Computed values

Q: What does mBEEF give for SrAu2In5 (space group C2/m) (remark: doubtful: it includes the strain energy of another functional's geometry)?
A: The energy of formation is -0.47 eV per atom.

Task: estimate the SevenNet-0 (machine-learned potential) result for Ta2SiC (space group P63/mmc).
Answer: energy of formation -0.61 eV per atom